Calculated properties

excess Rh atom in non-crystalline Si3N4, averaged over the lowest-energy site in each cell by PBEsol on r2SCAN geometries (remark: not checked against measurements; a learned potential made the glass; the guest binds to a flaw of the glass in some cells; charge or spin leaves the guest in some cells; inside a band) => charge-state transition level (3+/2+) referenced to the VBM -0.21 eV
polar orthorhombic zirconia, Ce substituting for Zr (Ce_Zr) by HSE06 (remark: less sure for a partly filled d or f shell; the carriers may be the host's own; a charge may not be stable; the host's gap may be too narrow; not checked against measurements) => charge-state transition level (2+/0) referenced to the VBM 0.75 eV, charge-state transition level (2+/0) under the CBM 4.78 eV
W substituting for Se in free-standing monolayer 2H-WSe2 by r2SCAN+rVV10 (remark: such values missed their lab check) => charge-state transition level (2+/+) referenced to the VBM -0.53 eV, charge-state transition level (2+/+) under the CBM 2.23 eV, ε(+2/+1) − E_vac -5.87 eV, charge-state transition level (+/0) referenced to the VBM 0.53 eV, charge-state transition level (+/0) under the CBM 1.17 eV, ε(+1/0) − E_vac -4.81 eV
HZO in Cmmm, Ta substituting for Hf (Ta_Hf) by r2SCAN with HSE06 band edges (remark: spin-orbit coupling matters here, and is left out; less sure for a partly filled d or f shell; the host's gap may be too narrow; this method missed its lab check) => charge-state transition level (+/0) referenced to the VBM 4.44 eV, charge-state transition level (+/0) under the CBM 0.86 eV
quartz (silica) in P3221, Ga substituting for Si next to interstitial H (Ga_Si–H_i), M_tot = 1 μ_B at q = -1, M_tot = 0 μ_B at q = -2, metastable state at q = -1 by r2SCAN (remark: one charge is never the lowest (negative U); the pair isn't bound at some charges; this method missed its lab check) => charge-state transition level (-/2-) referenced to the VBM 4.84 eV, charge-state transition level (-/2-) under the CBM 1.76 eV
zincblende gallium arsenide in F-43m, Pt substituting for Ga (Pt_Ga), total spin moment of 0 μB in the -1 charge state and 1 μB in the -2 charge state by HSE06 (remark: the spin is unsure) => charge-state transition level (-/2-) referenced to the VBM 1.17 eV, charge-state transition level (-/2-) under the CBM 0.18 eV
tungstenite (tungsten disulfide) in P63/mmc, Rh substituting for W (Rh_W) by DD-RSH-CAM (remark: less sure for a partly filled d or f shell; a charge may not be stable) => charge-state transition level (+/0) referenced to the VBM 0.06 eV, charge-state transition level (+/0) under the CBM 1.55 eV
zincblende GeSi, Na substituting for Si (Na_Si) by DD-RSH-CAM (remark: not converged with the cell's size) => charge-state transition level (+/0) referenced to the VBM 0.32 eV, charge-state transition level (+/0) under the CBM 0.68 eV, charge-state transition level (0/2-) referenced to the VBM 0.70 eV, charge-state transition level (0/2-) under the CBM 0.31 eV
4H-silicon carbide, Cr substituting for Si (Cr_Si), Si(k) site, total magnetization 3 μ_B (q = -1) and 4 μ_B (q = -2) by DD-r2SCAN => charge-state transition level (-/2-) referenced to the VBM 3.20 eV, charge-state transition level (-/2-) under the CBM 0.30 eV; vs observed: SiC (4H, P63mc): defect level below the conduction band 0.15 eV (for Cr, double acceptor, (-/2-) charge transition, hexagonal site, 51Cr implanted, DLTS), defect level below the conduction band 0.18 eV (for Cr, double acceptor, (-/2-) charge transition, quasicubic site, 51Cr implanted, DLTS)
zincblende zinc selenide in F-43m, B substituting for Se (B_Se) by HSE06 (remark: the host's gap may be too narrow) => charge-state transition level (+/0) referenced to the VBM 0.71 eV, charge-state transition level (+/0) under the CBM 1.72 eV, charge-state transition level (0/-) referenced to the VBM 1.13 eV, charge-state transition level (0/-) under the CBM 1.29 eV, charge-state transition level (-/2-) referenced to the VBM 1.90 eV, charge-state transition level (-/2-) under the CBM 0.52 eV; vs observed: ZnSe (F-43m): defect level below the conduction band 25.6 meV (for B, donor)
nitrogen-on-oxygen substitutional defect in amorphous indium-gallium-zinc oxide (In:Ga:Zn molar ratio of 1:4:1), mean over 6 sites with 3 Ga around the replaced O by HSE06 (remark: a learned potential made the glass; not checked against measurements, and a related check on crystals missed) => charge-state transition level (+/-) referenced to the VBM 1.86 eV
Pd on Pt's site in free-standing monolayer 1T-PtSe2 by rev-vdW-DF2 (remark: such values missed their lab check) => charge-state transition level (0/-) referenced to the VBM 1.56 eV, charge-state transition level (0/-) under the CBM -0.25 eV, ε(0/-1) − E_vac -4.31 eV
Ge4Se3S in P-1, As on Ge's site, an ordered alloy, on the 2i site with 1 S + 2 Se neighbours at a mean 2.53 Å by HSE06 (remark: this method missed its lab check) => charge-state transition level (+/-) referenced to the VBM 0.91 eV, charge-state transition level (+/-) under the CBM 0.56 eV
t-tellurium, Cl on a lattice site (Cl_Te) by HSE06 (remark: an unsure finite-size correction; spin-orbit coupling matters here, and is left out; a charge may not be stable; this method missed its lab check) => charge-state transition level (+/0) referenced to the VBM 0.38 eV, charge-state transition level (+/0) under the CBM 0.34 eV, charge-state transition level (0/-) referenced to the VBM 0.46 eV, charge-state transition level (0/-) under the CBM 0.27 eV
tetragonal lead titanate in P4mm, interstitial Co (Co_i) by r2SCAN with HSE06 band edges (remark: a lower state may be missing; less sure for a partly filled d or f shell; the host's gap is unsure) => charge-state transition level (3+/2+) referenced to the VBM 0.74 eV, charge-state transition level (3+/2+) under the CBM 2.32 eV, charge-state transition level (2+/+) referenced to the VBM 1.72 eV, charge-state transition level (2+/+) under the CBM 1.34 eV
diamond cubic silicon in Fd-3m, Au on a lattice site next to Te on a lattice site (Au_Si–Te_Si), total spin moment of 1 μB in the 0 charge state and 0 μB in the -1 charge state by HSE06 => charge-state transition level (0/-) referenced to the VBM 0.92 eV, charge-state transition level (0/-) under the CBM 0.22 eV